HfO<sub>2</sub> with the antipolar Pbca structure (in-plane lattice fixed to the polar phase's (011) plane at -2% biaxial strain, most stable orientation of this phase) was studied in DFT-LDA (remark: not checked against measurements), where its energy relative to the polar Pca21 film equals -21.5 meV per formula unit. polar orthorhombic (Pca21) Hf<sub>0.5</sub>Zr<sub>0.5</sub>O<sub>2</sub> with Sc on 6.25% of the cation sites and compensating vacancies on 1.56% of the O sites (+1% biaxial strain relative to the polar phase's (111) plane, lowest-energy orientation for this phase, one Hf<sub>15</sub>Zr<sub>15</sub>Sc<sub>2</sub>O<sub>63</sub> SQS cell) was studied in HSE06 on r2SCAN+rVV10 geometries (remark: not checked against measurements), where its energy relative to the polar Pca21 film equals 0.0 meV per formula unit. Ce-doped monoclinic HfO<sub>2</sub> (P21/c) with 6.25% of cation sites substituted (-1% biaxial strain relative to the polar phase's (001) plane, lowest-energy orientation for this phase, one Hf<sub>30</sub>Ce<sub>2</sub>O<sub>64</sub> SQS cell) was studied in r2SCAN meta-GGA (remark: not checked against measurements), where its energy relative to the polar Pca21 film equals -35.0 meV per formula unit. Within r2SCAN+rVV10, polar orthorhombic (Pca21) Hf0.5Zr0.5O2 (clamped to the polar phase's (111) plane at -2% biaxial strain, in its own lowest orientation, one quasi-random Hf16Zr16O64 cell) (remark: not checked against measurements) is found to have an energy relative to the polar Pca21 film of -0.3 meV per formula unit. Mg-doped tetragonal (P42/nmc) HfO<sub>2</sub> with Mg on 3.12% of cation sites and compensating vacancies on 1.56% of O sites (-2% biaxial strain relative to the polar phase's (111) plane, lowest-energy orientation for this phase, one Hf<sub>31</sub>MgO<sub>63</sub> SQS cell) was studied in r2SCAN meta-GGA (remark: the same calculation in r2SCAN+rVV10 missed its lab check; the tetragonal cell is distorted, and is tetragonal only on average), where its energy relative to the polar Pca21 film equals 39.1 meV per formula unit. polar orthorhombic (Pca21) HfO<sub>2</sub> with Al on 6.25% of the cation sites and compensating vacancies on 1.56% of the O sites (+1% biaxial strain relative to the polar phase's (111) plane, lowest-energy orientation for this phase, one Hf<sub>30</sub>Al<sub>2</sub>O<sub>63</sub> SQS cell) was studied in r2SCAN meta-GGA (remark: not checked against measurements), where its energy relative to the polar Pca21 film equals 0.0 meV per formula unit. Within DFT-LDA, antipolar orthorhombic (Pbca) ZrO2 with Gd on 6.25% of the cation sites and compensating vacancies on 1.56% of the O sites (clamped to the polar phase's (111) plane at +1% biaxial strain, in its own lowest orientation, one quasi-random Zr30Gd2O63 cell) (remark: not checked against measurements) is found to have an energy relative to the polar Pca21 film of -7.6 meV per formula unit. polar orthorhombic (Pca21) Hf<sub>0.5</sub>Zr<sub>0.5</sub>O<sub>2</sub> with Mg on 3.12% of the cation sites and compensating vacancies on 1.56% of the O sites (-1% biaxial strain relative to the polar phase's (001) plane, lowest-energy orientation for this phase, one Zr<sub>16</sub>Hf<sub>15</sub>MgO<sub>63</sub> SQS cell) was studied in r2SCAN+rVV10 (remark: not checked against measurements), where its energy relative to the polar Pca21 film equals 0.0 meV per formula unit. monoclinic (P21/c) HfO2 with Ba on 3.12% of the cation sites and compensating vacancies on 1.56% of the O sites (clamped to the polar phase's (111) plane at +1% biaxial strain, in its own lowest orientation, one quasi-random Hf31BaO63 cell) was studied in r2SCAN meta-GGA (remark: not checked against measurements), where its energy relative to the polar Pca21 film equals 24.4 meV per formula unit. Within r2SCAN meta-GGA, the P21/c monoclinic phase of Hf<sub>0.5</sub>Zr<sub>0.5</sub>O<sub>2</sub> with La dopants at 6.25% of cation sites and charge-neutralizing O vacancies at 1.56% of sites (+2% biaxial strain relative to the polar phase's (001) plane, lowest-energy orientation for this phase, one Hf<sub>15</sub>Zr<sub>15</sub>La<sub>2</sub>O<sub>63</sub> SQS cell) (remark: not checked against measurements) is found to have an energy relative to the polar Pca21 film of -52.2 meV per formula unit. the P21/c monoclinic phase of ZrO<sub>2</sub> with Ca dopants at 3.12% of cation sites and charge-neutralizing O vacancies at 1.56% of sites (-3% biaxial strain relative to the polar phase's (001) plane, lowest-energy orientation for this phase, one Zr<sub>31</sub>CaO<sub>63</sub> SQS cell) was studied in r2SCAN meta-GGA (remark: not checked against measurements), where its energy relative to the polar Pca21 film equals -32.6 meV per formula unit. the P21/c monoclinic phase of HfO<sub>2</sub> with Ca dopants at 3.12% of cation sites and charge-neutralizing O vacancies at 1.56% of sites (+3% biaxial strain relative to the polar phase's (001) plane, lowest-energy orientation for this phase, one Hf<sub>31</sub>CaO<sub>63</sub> SQS cell) was studied in DFT-LDA (remark: not checked against measurements), where its energy relative to the polar Pca21 film equals -112.6 meV per formula unit.